Computed values

ordered Sn0.75Ge0.25 in C2/m, -1.5% [100] uniaxial strain by SevenNet-0 (machine-learned potential) (remark: doubtful: it relaxed to a cell whose proportions differ from the given one's by over 8%) → atomic volume 26.3 Å^3/atom
KSbO2 in C2/c by GGA-PBE → m_e* 0.67 m0
Hf2Mo2CN3 in P-6m2, +3% [11-20] uniaxial strain by GGA-PBEsol → near-Fermi-level density of states (DOS, window half-width ≈ 0.2 eV) 0.495 states/eV per atom, energy relative to the unstrained structure 10.83 meV/atom, uniaxial stress (tension positive) 10.38 GPa
Y2Sc2InN5 in I4mm, -2% biaxial strain in the (001) plane by GGA-PBEsol → energy relative to the unstrained structure 11.25 meV/atom, mean in-plane stress σ_∥ (positive = tensile) -6.983 GPa
CdSbS3 in C2/m by PBE+D3(BJ) → ΔH_f -0.29 eV per atom
chalcopyrite lithium indium telluride by HSE → theoretical minimum direct energy gap 2.137 eV; vs experimental value: band gap = 1.46 eV (chalcopyrite)
PdO2 in P42/mnm, at 2 GPa by r²SCAN → near-Fermi-level density of states (DOS, window half-width ≈ 0.2 eV) 0.693 states/eV per atom
Al7N2P3As2 in Cm, under 1.5 GPa by GFN1-xTB (tight binding) → atomic volume 18.0 Å^3/atom